Computed values

NiScPH in P-6m2 | DFT (PBEsol) | phonon-limited resistivity at 300 K along the best direction 17.64 μΩ cm | ratio of the highest to the lowest resistivity by direction 1.92 | phonon-limited resistivity at 77 K by Ziman's formula 3.26 μΩ cm | rise of the phonon-limited resistivity with temperature at 300 K 0.41 % per K | Drude lifetime of the electrons at 300 K 9.5 fs | plasma energy in PBEsol 4.45 eV
perovskite NiLiH3 | DFT (PBEsol) | phonon-limited resistivity at 300 K along the best direction 4.71 μΩ cm | ratio of the highest to the lowest resistivity by direction 1.00 | phonon-limited resistivity at 77 K by Ziman's formula 0.12 μΩ cm | rise of the phonon-limited resistivity with temperature at 300 K 0.64 % per K | Drude lifetime of the electrons at 300 K 26.5 fs | plasma energy in PBEsol 6.27 eV